DFT results

amorphous InGaZnO4, Ga atom (with a share of the trapped electrons; neighbours O at 1.89, 1.90 and 1.91 Å; nearest metal Zn at 2.46 Å; 2.65 Å from the defect) at interstitial H (charge -1; as a hydroxyl; nearest metals In at 2.6 Å, Zn at 2.6 Å, Ga at 2.7 Å, In at 2.7 Å and In at 2.7 Å) | HSE06 on r2SCAN geometries (remark: such values missed their lab check; a learned potential made the glass; metals trap two of the electrons, and in HSE06 such forms are almost never as stable as charge +1) | C_Q(⁷¹Ga) -21.6 MHz | ηQ 0.46
α-cristobalite SiO2(101) with 2.4 OSiMe3 and 2.4 OH per nm², C atom (in C4F6; bonded to 2 F and C, and to C of the surface) of reacted hexafluorobutadiene (turned into C5H3F6 (with CH3 from the slab, on Si)), coverage 0.61 per nm² | HSE06 ΔSCF on r2SCAN+rVV10 geometries (remark: not checked against measurements; one of several forms of this termination; other products may be lower) | ΔEB(C 1s) relative to C coordinated by 2 F and one C in C4F6 gas -1.62 eV
monoclinic HfO2 (P2_1/c), (H_i–N_i) defect complex, μ_tot(q = +1) = 1 μB, μ_tot(q = 0) = 0 μB, q = +1 in a metastable atomic configuration | r²SCAN (remark: one charge is never the lowest (negative U); such values missed their lab check) | ħΩ (charge +1, +1/0 configuration coordinate) 23 meV | reorganization energy in charge state 0, from the optimized geometry of charge state +1 1.58 eV | electron–phonon coupling strength (Huang–Rhys factor) in charge state 0, from the geometry of charge state +1 45 | ħΩ (charge 0, +1/0 configuration coordinate) 31 meV | 0 K emission peak width (FWHM) for capture of a CBM electron by the +1 charge state 0.57 eV
non-plasma ALD of ruthenium on (0001)-oriented ruthenium with O2 dosed after each Ru(C6H6)(tmm) pulse, doses: 10 Pa for 2 s then 100 Pa for 10 s, with 5 s purges, tmm: trimethylenemethane | a mean-field microkinetic model on RPBE//rev-vdW-DF2 (worse than guessing on published processes) (remark: this model missed its lab check; the model has no sink for the precursor's carbon, so any that stays limits growth; no growth of Ru, with solid RuO2 favoured; that may be false, as this functional puts deposition too far uphill) | net Ru deposition per ALD cycle at 100 °C 0.00 atoms/nm² | net Ru deposition per ALD cycle at 200 °C 0.00 atoms/nm² | net Ru deposition per ALD cycle at 300 °C 0.00 atoms/nm²